DFT results

With r2SCAN+SOC, we obtain for YHfCu4(101) (P4/mmm, tetragonal) (t_film = 9.3 Å) (remark: doubtful: it includes the strain energy of another functional's geometry) a γ_surf of 1.86 J m-2.
With DFT-r2SCAN, we obtain for ScPtNiSn(110) (F-43m, cubic) (t_film = 9.0 Å) a γ_surf of 1.16 J m-2.
With DFT-r2SCAN, we obtain for the (010) surface of Hg2Zn3S4Se (Cm) (7.9 Å film) a γ_surf of 0.35 J m-2.
With SCAN+rVV10, we obtain for Ag2TlAsS4(010) (I222, orthorhombic) (t_film = 6.8 Å) (remark: doubtful: it includes the strain energy of another functional's geometry) a γ_surf of 0.29 J m-2.
Calculations on Mg2YNi(110) (Cmcm, orthorhombic) (t_film = 11.1 Å) with DFT (LDA) (remark: doubtful: it includes the strain energy of another functional's geometry) yield a γ_surf of 1.25 J m-2.
With DFT-PBEsol, we obtain for Nb4AlC2As(11-20) (P-6m2, hexagonal) (t_film = 4.8 Å) a γ_surf of 2.59 J m-2.
With DFT-HSE06, we obtain for Mg2YAs2(11-20) (P-3m1, trigonal) (t_film = 10.7 Å) (remark: doubtful: it includes the strain energy of another functional's geometry) a γ_surf of 0.89 J m-2.
Calculations on the (010) surface of AgCu9 (C2/m) (7.2 Å film) with optPBE-vdW (remark: doubtful: it includes the strain energy of another functional's geometry) yield a γ_surf of 1.40 J m-2.
Calculations on CsRbTlSb(010) (Imm2, orthorhombic) (t_film = 9.3 Å) with TM (remark: doubtful: it includes the strain energy of another functional's geometry) yield a γ_surf of 0.29 J m-2.
Calculations on the (11-20) surface of Ni3Fe (R-3m) (7.4 Å film) with DFT-PBEsol yield a γ_surf of 2.71 J m-2.
With DFT-r2SCAN, we obtain for BaMgO2(010) (Pnma, orthorhombic) (t_film = 5.2 Å) (remark: doubtful: it includes the strain energy of another functional's geometry) a γ_surf of 1.31 J m-2.
Calculations on ZrInSn2(110) (P4/mmm, tetragonal) (t_film = 10.9 Å) with LDA (VWN) (remark: doubtful: it includes the strain energy of another functional's geometry) yield a γ_surf of 0.83 J m-2.
Calculations on the (101) surface of CaCoF4 (I41/a) (9.4 Å film) with DFT-PBEsol yield a γ_surf of 0.59 J m-2.
Calculations on La6GeSe5(010) (C2/m, monoclinic) (t_film = 19.3 Å) with DFT-PBEsol yield a γ_surf of 0.90 J m-2.
With r2SCAN+rVV10+SOC, we obtain for PtAu4Cu5(101) (P4/mmm, tetragonal) (t_film = 11.0 Å) (remark: doubtful: it includes the strain energy of another functional's geometry) a γ_surf of 1.86 J m-2.
With rigid-ion Morse (force field), we obtain for Ti2SnO6(10-10) (P-31m, trigonal) (t_film = 13.0 Å) a γ_surf of 2.04 J m-2.
With PET-OMat-S (machine-learned potential), we obtain for MgCoO3(0001) (R-3, rhombohedral) (t_film = 18.0 Å) a γ_surf of 0.81 J m-2.
Calculations on KZn4P3(11-20) (R-3m, rhombohedral) (t_film = 10.0 Å) with DFT-r2SCAN yield a γ_surf of 0.55 J m-2.
Calculations on CrPd4Au4(100) (I4/mmm, tetragonal) (t_film = 8.4 Å) with DFT-r2SCAN (remark: not the ground state) yield a γ_surf of 1.59 J m-2.
Calculations on the (110) surface of Zr5TaZn4 (P4/mmm) (9.4 Å film) with MACE-MPA-0 (machine-learned potential) yield a γ_surf of 1.59 J m-2.
With WC, we obtain for the (100) surface of In4SnTe5 (I4/mmm) (8.8 Å film) (remark: doubtful: it includes the strain energy of another functional's geometry) a γ_surf of 0.35 J m-2.
Calculations on delafossite AgInO2(10-10) (R-3m, rhombohedral) (t_film = 5.7 Å) with DFT-r2SCAN yield a γ_surf of 1.35 J m-2.
With TM, we obtain for ReFeP(010) (Pnma, orthorhombic) (t_film = 5.6 Å) (remark: doubtful: it includes the strain energy of another functional's geometry) a γ_surf of 3.33 J m-2.
With MACE-MPA-0+D3(BJ) (machine-learned potential), we obtain for the (110) surface of Ca5S4Se (C2/m) (7.6 Å film) a γ_surf of 1.30 J m-2.